Within DFT-r2SCAN, ThGa3 (P63/mmc) is found to have a shear modulus of 50 GPa and an elastic modulus of 128 GPa.
Pd(Ag) in RbAgMgSnO4 (P2_1/c) was studied in the study of a defect (r2SCAN, against HSE06's band edges), where its formation energy of the defect with the Fermi level at mid-gap, under growth conditions that favour it equals 1.82 eV.
NiP4 (P21/c) was studied in DFT-r2SCAN, where its mean atomic volume equals 15.1 Å^3/atom.
Within DFT-r2SCAN, Al5O6 (C2/m) is found to have a formation energy from the elements of -2.82 eV per atom.
MgSnS2 (Pnma) was studied in DFT-r2SCAN, where its shear modulus equals 19 GPa and its elastic modulus equals 48 GPa.
Within DFT-r2SCAN, Co2SnSb (P-6m2) is found to have a D_calc of 8.63 g/cm^3, an energy relative to competing phases of 58 meV/atom, a cohesive energy of 3.80 eV per atom and a DOS at EF of 0.36 per eV per atom.
Within DFT-r2SCAN, Hf3CoPt2SnSb2 (Imm2) is found to have a bulk modulus B of 148 GPa.
InAsSe3 (Cmc2_1) was studied in a fit to the RPA's screening (on r2SCAN's bands), where its inverse screening length μ equals 1.22 Å⁻¹.
Within DFT-HSE06, cubic pyrochlore Tb2Ge2O7 (remark: 4f levels left out) is found to have a calculated Eg of 5.05 eV.
Within the study of doping limits (r2SCAN+rVV10, against HSE06's band edges), InAlAs2 (Pna2_1) is found to have a Fermi-level limit for hole doping, measured upward from the top of the valence band of -0.60 eV and an n-type pinning energy below the CBM of -0.34 eV.
Within DFT-r2SCAN, a (1-10)-oriented Y3AgO6 surface (P-1) is found to have a surface energy σ of 0.92 J/m2.
LiCu3AlSbO6 (P312) was studied in DFT-r2SCAN, where its mean atomic volume equals 11.0 Å^3/atom.
Within DFT-r2SCAN, Nb3Pd2Pt5Au2 (Cm) is found to have a mean atomic volume of 16.0 Å^3/atom.
CsHf8N10 (R-3m) was studied in r2SCAN+rVV10, where its DOS at EF equals 0.11 per eV per atom.
(NH4)6Tl3Mg8RuF27 (P1) was studied in DFT-HSE06, where its net spin moment equals 0.00 Bohr magnetons per atom.
La3Si (Cmcm) was studied in DFT-r2SCAN, where its D_calc equals 5.82 g/cm^3, its energy relative to competing phases equals 89 meV/atom, its cohesive energy equals 4.48 eV per atom and its DOS at EF equals 0.94 per eV per atom.
The (001) surface of Ca4Cu3Ga (Amm2) was studied in RPBE, where its adsorption energy of atomic hydrogen at the GGA-RPBE level equals -0.32 eV.
Within DFT-HSE06, Li8Te2SeS (I4/mmm) is found to have a calculated smallest valence-to-conduction band separation at the same k-point of 3.10 eV.
Within DFT-r2SCAN, a (11-20)-oriented Ti3Mo2Ru2 surface (R-3m) is found to have a surface energy σ of 2.71 J/m2.
Within DFT-r2SCAN, a (010)-oriented GaAl2P3 surface (Cmc2_1) is found to have a surface energy σ of 0.88 J/m2.
Within r2SCAN+U+rVV10, Y2V2Si3O12 (C2/c) is found to have a bulk modulus B of 143 GPa.
Within r2SCAN+rVV10, Ag2In2Te3S (C2) is found to have a bulk modulus B of 45 GPa.
Neutral Va(Zn) in Zr3Ag2Zn2 (I4/mmm) (Zn-rich) was studied in DFT-r2SCAN, where its E_form equals 1.68 eV.
Within DFT-r2SCAN, a (010)-oriented Ni5Pd surface (Cmmm) is found to have a surface energy σ of 2.16 J/m2.